Calculated properties

formula & symmetry & method & magnetic moment [μB/atom] \\
\hline
CuSe2Br & P2_1/c, monoclinic & r2SCAN+rVV10 & 0.00 \\